Computed values

## GaHf₄P [P4/mcc]
r2SCAN+rVV10 results
magnetic moment: 0.0 Bohr magnetons per atom

## MgS₂O₇ [P1̄]
hybrid DFT (HSE06) results
calculated E_gap: 7.9 eV

## PtLaCa [Pnma], neutral lanthanum vacancy (V_La), La-rich limit
DFT (r2SCAN) results
defect formation enthalpy ΔHf: 1.1 eV

## CaMg4Au2 [P42/mnm], interstitial N
DFT (r2SCAN) results
binding energy of a single interstitial N atom: 0.28 eV
ΔV_rel(N_i): 4.3 Å3
total magnetic moment of the cell with one extra N atom relative to the pristine cell: 0.00 μ_B